DFT results

Calculations on In4GaAlN6 (space group #156) with PET-OMAD-S+D3(BJ) (machine-learned potential) yield a lowest optical phonon frequency at Γ (imaginary shown as negative) of 48.07 cm^-1, a mean phonon thermal conductivity κph at a temperature of 300 K of 50.66 W/(m·K), a lattice thermal conductivity perpendicular to the c axis at room temperature of 57.02 W/(m·K), a κL along the c axis at room temperature of 37.92 W/(m·K) and an average lattice thermal conductivity of the isotopically pure crystal at room temperature of 51.44 W/(m·K).
Calculations on BaCaSnO4 (space group #63) with r²SCAN yield a lowest optical phonon frequency at Γ (imaginary shown as negative) of -157.9 cm^-1.
With PBEsol, we obtain for HfTaNi4Si4 (space group Cmmm) (at 5 GPa) a lowest optical phonon frequency at Γ (imaginary shown as negative) of 97.62 cm^-1.
Calculations on PbZn3Se4 (space group #215) with HSE06 yield a lowest optical phonon frequency at Γ (imaginary shown as negative) of 45.98 cm^-1.
Calculations on Na3VH6 (space group R-3) (on the lattice of Na3CrH6) with r²SCAN (remark: doubtful: the run may have ended in a false, metastable or unconverged electronic or spin state) yield a lowest optical phonon frequency at Γ (imaginary shown as negative) of -1510 cm^-1.
With PET-OMat-S (machine-learned potential), we obtain for MoWGe4 (space group Cmmm) (at 9 GPa) a lowest optical phonon frequency at Γ (imaginary shown as negative) of 128.8 cm^-1.
Calculations on CsTlO2 (space group R-3m) (-0.75% biaxial strain in the (0001) plane) with PBEsol yield a lowest optical phonon frequency at Γ (imaginary shown as negative) of 51.76 cm^-1, a one-third of the trace of the high-frequency dielectric tensor of 5.625 and a long-wavelength refractive index n∞ averaged over polarisation directions of 2.372.
With PET-MAD-S 1.6 (machine-learned potential), we obtain for Hf4AgGaN2 (space group #187) a lowest optical phonon frequency at Γ (imaginary shown as negative) of 43.54 cm^-1.
Calculations on AlBP2 (space group R3m) with r²SCAN yield a lowest optical phonon frequency at Γ (imaginary shown as negative) of 145.6 cm^-1, a mean phonon thermal conductivity κph at a temperature of 300 K of 62.00 W/(m·K), a lattice thermal conductivity perpendicular to the c axis at room temperature of 59.94 W/(m·K), a κL along the c axis at room temperature of 66.12 W/(m·K) and an average lattice thermal conductivity of the isotopically pure crystal at room temperature of 62.90 W/(m·K).
With HSE06, we obtain for Ca2Pd3As (space group R-3m) a lowest optical phonon frequency at Γ (imaginary shown as negative) of 69.90 cm^-1.
Calculations on Ti2GaN (space group #166) with PBEsol yield a lowest optical phonon frequency at Γ (imaginary shown as negative) of 133.1 cm^-1, an e-ph resistivity at room temperature (I ∥ ab) of 21.88 μΩ-cm, a 300 K lattice-scattering resistivity along c of 21.49 μΩ-cm, an electron-phonon coupling parameter of 0.277 and a mean free path le of conduction electrons at room temperature of 8.484 nm.
Calculations on CoFBr (space group #11) (on the lattice of CoFCl) with rVV10 yield a lowest optical phonon frequency at Γ (imaginary shown as negative) of 86.87 cm^-1.
With PBEsol, we obtain for ScAgAlSn (space group Pmmm) (on the lattice of ScAgGaSn) a lowest optical phonon frequency at Γ (imaginary shown as negative) of 66.81 cm^-1, an electron-phonon coupling parameter of 0.265 and a mean free path le of conduction electrons at room temperature of 13.16 nm.
Calculations on rock salt SnTe (+3% uniaxial strain along [110], other dimensions held) with PBEsol (remark: doubtful: the k-mesh, or the interpolation on it, may be too coarse) yield a lowest optical phonon frequency at Γ (imaginary shown as negative) of -37.57 cm^-1.
Calculations on TiPtCu4 (space group #216) (+3% shear strain between [110] and [001]) with EAM (force field) yield a lowest optical phonon frequency at Γ (imaginary shown as negative) of 40.06 cm^-1.
With r²SCAN, we obtain for post-perovskite MgGeO3 (space group #63) (+2.25% uniaxial strain along [010], other dimensions held) a lowest optical phonon frequency at Γ (imaginary shown as negative) of 104.2 cm^-1, a one-third of the trace of the high-frequency dielectric tensor of 3.667 and a long-wavelength refractive index n∞ averaged over polarisation directions of 1.915. In experiments on unstrained MgGeO3 (phase not stated), the refractive index is 1.759 (at 589 nm, greatest principal value).
Calculations on Nb4B2SnO (space group P-6m2) with HSE06 yield a lowest optical phonon frequency at Γ (imaginary shown as negative) of 61.46 cm^-1.
With LDA, we obtain for ZrTi2AgN (space group #123) a lowest optical phonon frequency at Γ (imaginary shown as negative) of 121.1 cm^-1.
With PET-OMat-S (machine-learned potential), we obtain for ordered Ag2MgIn0.5Ga0.5 (space group #123) a lowest optical phonon frequency at Γ (imaginary shown as negative) of 19.81 cm^-1.
Calculations on Si9C (space group #160) with PBEsol yield a lowest optical phonon frequency at Γ (imaginary shown as negative) of 79.73 cm^-1.
Calculations on Cd2Al2S2Se3 (space group #164) (on the lattice of Mg2Al2S2Se3) with HSE06+D3 yield a lowest optical phonon frequency at Γ (imaginary shown as negative) of 38.91 cm^-1.
With PBEsol, we obtain for LaNiBi (space group #194) (on the lattice of LaNiSb) a lowest optical phonon frequency at Γ (imaginary shown as negative) of -73.59 cm^-1.
Calculations on SrSc2ZrO6 (space group #164) with PET-OMat-S (machine-learned potential) yield a lowest optical phonon frequency at Γ (imaginary shown as negative) of 68.36 cm^-1.
Calculations on Rh2B3 (space group #194) with HSE06 yield a lowest optical phonon frequency at Γ (imaginary shown as negative) of 103.8 cm^-1.